Calculated properties

* TS2 for the aqueous HO$_2$⁻ oxidation of the Ga-As bond in the Ga(OH)$_2$(H$_2$O)-AsH$_2$ cluster model of GaAs, 3 further explicit waters, etchant at 1 mol/L, multistep oxidation; at this point: H transfer: B3LYP-D4/C-PCM Ga–As(leaving group) distance 2.570 Å, imaginary frequency magnitude 309 cm-1